| formula | space group | theory | min. optical phonon freq. at Γ (imag. as negative) [cm-1] |
|---|---|---|---|
| V2Pd3Pt3 | Pmmm | GGA-PBEsol | 85.97 |
| C8H6O2 | P21/c, no. 14 | r2SCAN+D3(BJ) | 42.90 |